When a free-standing (001) film of 5 cation layers cut from monoclinic (P21/c) HfO2 (bare) is calculated with r2SCAN+rVV10 (remark: not checked against measurements), the average bond length d_avg in cation layer 1 from the surface (mean of both sides of the slab) is 2.053 Å, the average bond length d_avg in cation layer 2 from the surface (mean of both sides of the slab) is 2.112 Å and the average bond length d_avg in cation layer 3 from the surface (mean of both sides of the slab) is 2.118 Å. When a vacuum-separated Hf0.5Zr0.5O2 (001) slab containing 3 cation planes and constructed from the tetragonal structure (space group P42/nmc) (indexing cell: 3.6 × 3.6 × 5.2 Å, cation order: alternating Hf/Zr planes, adsorbates: none) is calculated with r2SCAN+rVV10 (remark: not checked against measurements), the average bond length d_avg in cation layer 1 from the surface (mean of both sides of the slab) is 2.039 Å and the average bond length d_avg in cation layer 2 from the surface (mean of both sides of the slab) is 2.074 Å. We ran r2SCAN+rVV10 on a free-standing (010) film of 6 cation layers cut from polar orthorhombic (Pca21) ZrO2 (polar axis c, with 2 HCl taken up on each face per 27 Å² cell) (remark: not checked against measurements) and found that its average bond length d_avg in cation layer 1 from the surface (mean of both sides of the slab) is 2.227 Å, its average bond length d_avg in cation layer 2 from the surface (mean of both sides of the slab) is 2.148 Å and its average bond length d_avg in cation layer 3 from the surface (mean of both sides of the slab) is 2.150 Å.